Computed values

With r2SCAN+rVV10, we obtain for fluorinated rutile SnO2(110) (4.7 terminal F/nm², 4.7 bridging F/nm²) after replacement of 2.3 O/nm² with 2 F each (lateral cell area of 1.29 nm²) (remark: a rebuilt layer, which a real surface needn't reach; from a provisional projection; sensitive to the slab's thickness) a mean ICOHP before surface modification of the Sn–F and Sn–O backbonds that stay unbroken (surface Sn that binds 1 of the added F atoms) of -4.50 eV and a mean back-bond ICOHP after the modification step for surface tin bearing 1 added F (intact bonds to fluorine and oxygen only) of -4.72 eV.

With ωB97M-V/SMD//B3LYP-D4 with no outer waters, we obtain for aqueous [Fe(C4H5O4)(OH)(H2O)4]⁺ (octahedral, sextet, ligand bound by 1 carboxyl O, protonated at carboxyl O; ligand, in any protonation state: succinate) an IAO partial charge of Fe of 1.89 e, an intrinsic atomic orbital charge on the succinate ligand of -0.62 e, an IAO charge per coordinated H2O (avg.) of 0.08 e, a partial charge on the hydroxide ligand from intrinsic atomic orbital analysis of -0.58 e, an IAO charge on the most positive H of 0.443 e and an electron spin population at the iron centre of 4.30.

With r2SCAN+rVV10 with HSE06 band edges + a polaron self-interaction correction, we obtain for Ta on Hf's site in 1T-HfS2 in P-3m1 (in the growth that favours it most, with chemical potentials relative to the elements of -2.12 eV for Ta and -3.91 eV for Hf) (remark: not checked against measurements) a defect formation energy at the valence band maximum (q = 0) of 0.59 eV.

With rev-vdW-DF2//r2SCAN+rVV10, we obtain for the reaction MoCl5 → MoCl4* + Cl* at a full inhibitor layer of pyrrole (bound by pyrrole → C4H4N* + ½ H2; 4.7 per nm²) on bare tungsten(110) (lateral cell area: 1.48 nm²) (remark: not checked against measurements; from a constrained structure, not a true saddle; the top may be a constrained point on the way into the layer) a saddle-point energy relative to the isolated reactants of -0.32 eV and a change in transition-state energy on inhibition, inhibited minus uninhibited, most favourable site on each surface of 5.82 eV.

With transition-state theory on CCSD(T)//PBE0-D3(BJ), we obtain for the gas-phase reaction HfCl3(NiPr2) → HfHCl3 + iPrN=CMe2 (remark: not checked against measurements; the saddle lies below the separated products) a log10 of the high-pressure-limit rate constant in s⁻¹ at 200 °C of -6.3, a log10 of the high-pressure-limit rate constant in s⁻¹ at 300 °C of -2.8 and a log10 of the high-pressure-limit rate constant in s⁻¹ at 400 °C of -0.4.

With r2SCAN-D4//ωB97X-D3(BJ), we obtain for the gas-phase dissociation SiF2(OEt) → SiF(OEt) + F (remark: not checked against measurements) a D_0 of 4.76 eV.

Calculations on an O vacancy near the interface of Al2O3 on Al0.25Ga0.75N(0001) (3.9 Å into the amorphous Al2O3 from interface 2, the N face, (000-1), of Al0.25Ga0.75N against Al2O3, at a site bonded to 4 Al) with HISS (remark: one site in one model; one charge is only metastable; the glass itself may hold the carrier; a lower structure may be missing; the same calculation in HSE06 missed its lab check) yield a thermodynamic charge-state transition energy (+2/+1) from the valence band top of Al0.25Ga0.75N of 5.09 eV.

With r2SCAN ΔSCF on HSE06 geometries, we obtain for a Si atom (bonded to 1 H at 1.50 Å, 1 N at 1.75 Å and 2 Si at 2.33 to 2.35 Å; bonded to the added H; 1.3 Å into the Si from the interface) at a regular Si-Si bond with added 2 H (charge 0; 1.3 Å into the Si from the interface) in a stack of nitrided SiO2 on (001) silicon (remark: atoms' shifts narrowly missed their lab check; one small model of the interface; the frozen core made Si's shifts 12% too large in test molecules) a Si 2p XPS chemical shift from the mean binding energy inside the defect-free silicon of 0.83 eV.

With r2SCAN+rVV10, we obtain for one Au atom on free-standing graphene with a divacancy whose 4 rim atoms are replaced by O (where it lands, in a periodic sheet of 70 atoms) a φ on the metal-atom side of 4.26 eV.

With rev-vdW-DF2//r2SCAN+rVV10, we obtain for the reaction Mo(CO)5* + H2 → Mo(CO)4(H2)* + CO on Cu2O(100) with 5.6 bridging OH per nm² (a model of copper's native oxide), carrying the product of Mo(CO)6 → Mo(CO)5* + CO (lateral cell area: 1.43 nm²) (remark: not checked against measurements) an energy of the adsorbed products relative to the separated reactants of 0.90 eV, an overall reaction energy, separated reactants to separated products of 1.16 eV and an energy of desorption of the volatile product of 0.25 eV.

With LC-ωPBE-D3(BJ)/SMD//B3LYP-D4, we obtain for the aqueous-phase reaction between CH3C(O)OOH and SiH2(OH)(GeH3) forming CH3COOH and SiH2(OH)(OGeH3) (1 M undissociated species in pure water, implicit solvent only) (remark: checked against only a few measurements) a Gibbs free energy of reaction at 25 °C of -458.6 kJ mol⁻¹.

Calculations on a C atom (in C4H12NSi; bonded to N and 3 C) of the adsorbed product of the step O-H* + SiH2(NHtBu)2 → O-SiH2(NHtBu)* + tBuNH2 on hydroxylated α-Al2O3(0001) slab carrying 15.3 bridging OH groups per square nanometer of surface (surface concentration Γ = 0.73 nm⁻²) with r2SCAN ΔSCF on r2SCAN+rVV10 geometries (remark: its lab check passed, but had no case like this; the product may have lower forms) yield a C 1s BE (vs. E_vac of the adsorbate-free surface, one-point calibration to experiment) of 290.69 eV.

With binary-encounter-Bethe (BEB) theory on Hartree-Fock orbitals with an ωB97M-V threshold, we obtain for gaseous WI6 (name: tungsten hexaiodide) (remark: not checked against measurements; Hartree-Fock's electronic state may differ from DFT's) a ⟨σ_ion v⟩ for Maxwellian electrons at kT_e = 2 eV of 2.4e-15 m³/s, a ⟨σ_ion v⟩ for Maxwellian electrons at kT_e = 3 eV of 1.6e-14 m³/s, a ⟨σ_ion v⟩ for Maxwellian electrons at kT_e = 5 eV of 8.1e-14 m³/s and a ⟨σ_ion v⟩ for Maxwellian electrons at kT_e = 10 eV of 3.3e-13 m³/s.

Calculations on gaseous LuCl3⁺ (doublet, cation of: lutetium trichloride) with ωB97X-D3(BJ) yield a harmonic vibrational wavenumber (mode 1 of 6, in increasing order) of 60 cm-1, a harmonic vibrational wavenumber (mode 2 of 6, in increasing order) of 65 cm-1, a harmonic vibrational wavenumber (mode 3 of 6, in increasing order) of 197 cm-1, a harmonic vibrational wavenumber (mode 4 of 6, in increasing order) of 266 cm-1, a harmonic vibrational wavenumber (mode 5 of 6, in increasing order) of 354 cm-1 and a harmonic vibrational wavenumber (mode 6 of 6, in increasing order) of 411 cm-1.

Calculations on a C atom (bonded to 3 H and C; one of 2 alike) of intact adsorbed tricarbonyl(2,3-dimethylbutadiene)ruthenium on hydroxylated m-HfO2(-111) with terminal and bridging OH coverages of 2.3 and 2.3 nm⁻² (surface concentration Γ = 0.76 nm⁻²) with r2SCAN ΔSCF on r2SCAN+rVV10 geometries (remark: its lab check passed, but had no case like this) yield a C 1s BE (vs. E_vac of the adsorbate-free surface, one-point calibration to experiment) of 290.29 eV.

With HSE06, we obtain for a substitutional fluorine impurity (F_O) in amorphous In-Ga-Zn-O of composition In:Ga:Zn = 2:1:2 (O site, d(O–Zn) = 2.03, 2.08 Å and d(O–In) = 2.11, 2.25 Å in the defect-free cell, E_F = E_CBM, chemical potentials from ½F2 and ½O2) (remark: a learned potential made the glass; not checked against measurements; one site in one model; includes a lasting rearrangement of the glass) an E_form, charge state +1 of -1.38 eV.

With r2SCAN, we obtain for Ag at the coincidence boundary between Cu (111) and hexagonal wurtzite AlN (000-1) terminated by N (1 solute per 0.72 nm², 13:9 surface unit cell match, twist angle 13.9°, AlN strain -2.2% and -2.2%) (remark: this method missed its lab check; an idealized interface, with no sites tried inside the AlN; the fracture surfaces are metastable; the conductor would break within itself first; includes a transfer of charge that parted faces wouldn't have) a Rice-Wang strengthening energy per solute atom (positive = strengthening, negative = embrittling), solute remaining on the AlN surface of -0.17 eV and a ΔW_sep/A, solute on the AlN fracture surface of -0.04 J/m^2.

With rev-vdW-DF2, we obtain for 3L-WS2 in the AbA/BcB/CaC configuration (planes listed from the bottom, A/B/C for anions, doped via symmetric top and back gates, Fermi-Dirac smearing of 300 K, atomic coordinates frozen) (remark: not checked against measurements) a fraction of free carriers localised on layer 1 from the bottom at a hole concentration of 0.3×10¹³ cm⁻² of 0.16, a fraction of free carriers localised on layer 2 from the bottom at a hole concentration of 0.3×10¹³ cm⁻² of 0.57, a fraction of free carriers localised on layer 3 from the bottom at a hole concentration of 0.3×10¹³ cm⁻² of 0.28, a fraction of carriers in layer 1 from the bottom at an electron density of 0.3×10¹³ cm⁻² of 0.41, a fraction of carriers in layer 2 from the bottom at an electron density of 0.3×10¹³ cm⁻² of 0.43 and a fraction of carriers in layer 3 from the bottom at an electron density of 0.3×10¹³ cm⁻² of 0.16.

With optB88-vdW//rev-vdW-DF2, we obtain for IrCl(CO)3(a) → IrCl(CO)2(a) + CO(a) on the iridium (111) surface (remark: the same calculation in rev-vdW-DF2 missed its lab check; it probably has a faster way to split) an activation barrier relative to the adsorbed reactant of 0.03 eV and an energy of the activated complex relative to the reactant in the gas phase of -3.21 eV.

With rev-vdW-DF2, we obtain for Co/Si-terminated CoSi2(110) with adsorbed cyclo-CH(SiCl3)CHCHCHCH a d(C_ads–Si_surf), shortest of 1.98 Å, a d(C_ads–Co_surf), shortest of 2.12 Å, a Cl-Si bond length of the adsorbed species of 2.05 Å, a Si-C bond length of the adsorbed species of 1.87 Å and a longest C-C bond length in the adsorbate of 1.55 Å.

Calculations on NH2 adsorbed on Mo(321) with rev-vdW-DF2 yield a net charge of the adsorbed species by Bader analysis of -0.51 e, an adsorption-induced work function shift Δφ for a surface area of 1.11 nm² per adsorbate of -0.33 eV and a harmonic ν_max of the adsorbate of 3423 cm-1.

Calculations on an H atom (neighbours Zn at 1.72 Å (which has 3 O), Zn at 1.82 Å (4 O); nearest O at 2.49 and 2.65 Å) at interstitial H (charge -1; as H on metal; nearest metals Zn at 1.7 Å, Zn at 1.8 Å, Ga at 3.0 Å, Ga at 3.0 Å and Zn at 3.2 Å) in glassy InGaZnO4 with LAK on r2SCAN geometries (remark: such values missed their lab check, which had only other elements; a learned potential made the glass; usually not the lowest form at this charge) yield a C_Q (e²qQ/h) of ²H of -0.033 MHz and a quadrupole asymmetry parameter η of 0.85.

Calculations on interstitial Al in As2Se3 in C2/m with r2SCAN+rVV10 with HSE06 band edges (remark: a lower state may be missing; a charge may not be stable; this method missed its lab check) yield a transition level ε(3+/+) measured from the VBM of 0.19 eV and a transition level ε(3+/+) measured down from the CBM of 0.87 eV.

With scalar-relativistic MP2, we obtain for the isolated neutral V–Cr diatomic system (b = 0 trajectory on the lowest electronic state found, as a function of relative translational energy) (remark: not checked against measurements; less sure, as one determinant describes the pair poorly; far from CCSD(T), as second order isn't enough) a minimum interatomic separation R_min in a collision at 1 eV of 1.223 Å and a minimum interatomic separation R_min in a collision at 3 eV of 1.205 Å.

Calculations on an isolated pair of neutral Al and Se atoms (lowest electronic state found, spin-unrestricted) with scalar-relativistic PBE0 (remark: unlike r2SCAN's) yield a net unpaired electron count at an internuclear distance of 0.35 Å of 1.

Calculations on B19 MoRh ((101) surface orientation, in-plane transport direction orthogonal to [010], no grain boundaries, purely diffuse surface scattering) with PBEsol + a Boltzmann size-effect model (remark: not checked against measurements; its bulk resistivity comes from a calculation that missed its lab check; the lattice has imaginary phonons at 295 K in one or more functionals) yield an electrical resistivity at T = 295 K for a square cross-section interconnect line with 5 nm width of 26.0 μΩ·cm, an electrical resistivity at T = 295 K for a square cross-section interconnect line with 10 nm width of 18.4 μΩ·cm and an electrical resistivity at T = 295 K for a square cross-section interconnect line with 20 nm width of 14.7 μΩ·cm.

Calculations on Sn on Al's site at the intrinsic stacking fault on (111) in AlP in F-43m (charge +1) with r2SCAN (VASP) yield a net atomic charge of Sn from Bader analysis, site nearest the fault plane of 1.0 e, a closest tin–phosphorus contact at the position nearest the plane of the fault of 2.503 Å, a Sn off-site displacement (site nearest the fault plane) of 0.01 Å, a Bader charge of Sn far from the fault of 1.0 e, a shortest nearest-neighbour distance d(Sn–P) at a site remote from the fault of 2.502 Å and an off-site shift Δr(Sn) at a site remote from the fault of 0.00 Å.

With HSE06, we obtain for B on the C site (BC) in 4H-carborundum (4H polytype, charge 0, spin 1/2, on the quasi-cubic site of C, about C1 symmetry, nucleus: Si with 4 C at 1.88 to 1.90 Å, 4.77 Å from the atom with the most spin, mean of 2 alike) (remark: rough, as it's sensitive to the k-mesh; the isotropic part lacks core polarization) an A_iso(²⁹Si) of 7.93 MHz and an anisotropic HF interaction constant b for ²⁹Si (defined by A∥ = a + 2b) of -3.41 MHz.

With scalar-relativistic ωB97M-V, we obtain for an isolated pair of neutral Na and Y atoms (lowest electronic state found, relative to the separate atoms) (remark: not checked against measurements) an interatomic potential at 0.5 Å of 897.0 eV, an interatomic potential at 0.6 Å of 513.4 eV, an interatomic potential at 0.7 Å of 299.9 eV, an interatomic potential at 0.8 Å of 185.1 eV, an interatomic potential at 0.9 Å of 121.3 eV and an interatomic potential at 1 Å of 82.99 eV.

Calculations on the 7-cation-layer free-standing (110) slab of NaCl-type MgO (Fm-3m) (clean surface) with PBEsol on r2SCAN+rVV10 geometries (remark: not checked against measurements) yield a surface energy per unit area (mean of both faces) of 2.37 J/m^2, an energy relative to the bulk rock salt (Fm-3m) phase of 523.9 meV per cation and an absolute electrostatic potential energy difference between the vacuum regions on either side of the slab of 0.00 eV.

Calculations on an Au vacancy defect (VAu) in AuAl in P21/m, #11 (Au(2e) site, first neighbor Al at 2.59 Å, monoclinic β = 92°) with RPBE + defect scattering theory (remark: not checked against measurements) yield a Δρ_0,avg/c in the dilute limit of 7.22 μΩ cm per at.%.

Calculations on gaseous Ag(PF3) (name: (trifluorophosphine)silver) with ωB97M-V without VV10//ωB97X-D3(BJ) yield a μ_tot of 1.03 D.